{"formula": "ZrSnS3Se", "sg": "P3m1", "case": "P substituting for S (site 2 of 3), 1 in 12", "xc": "LDA", "remark": "doubtful", "net spin moment of the cell [μB]": 0.000, "largest spin moment on one atom [μB]": 0.000}
{"formula": "β-Si3N4", "sg": "P63/m", "case": "Ga substituting for Si, 1 in 12", "xc": "PBEsol", "remark": "doubtful: the moment doesn't fit the electron count, so bands are partly filled on this k-mesh", "net spin moment of the cell [μB]": 0.729, "largest spin moment on one atom [μB]": 0.138}